Simulation summary

We ran LAK on r²SCAN geometries on a Zn atom (bonded to 4 O; 2.74 Å from the defect) at interstitial H (charge +1; as a hydroxyl; nearest metals In at 2.6 Å, Zn at 2.7 Å, Zn at 2.7 Å, Zn at 2.7 Å and Ga at 3.3 Å) in low-density amorphous InGaZnO$_4$ (5.24 g/cm³) (remark: such values missed their lab check; a learned potential made the glass) and found that its ⁶⁷Zn quadrupolar coupling constant C_Q is 30.5 MHz.
When the reaction O-H* + HfCl4 → O-HfCl3* + HCl at a full inhibitor layer of (dimethylamino)trimethylsilane (bound by SiMe3(NMe2) + H* → SiC3H9* + C2H7N; 2.8 per nm²) on amorphous SiO$_2$ with 4.1 OH per 100 Å² of surface (1.45 nm² cell, gas at 10 Pa) is calculated with transition-state theory on r²SCAN+rVV10 (remark: not checked against measurements; one patch of a glass that a learned potential made; the slab has a lower form; with estimated vibrations), the Arrhenius activation energy at 250 °C, relative to the adsorbed state is 1.16 eV, the log10(A / s⁻¹) for the reaction from the adsorbed state at 250 °C is 11.6, the common logarithm of the forward reaction rate coefficient (per second, from the adsorbed state) at 250 °C is 0.5, the common logarithm of the rate coefficient for the reverse process (per second) at 250 °C is 6.6 and the log10 of the reactive sticking coefficient at 250 °C is -12.0.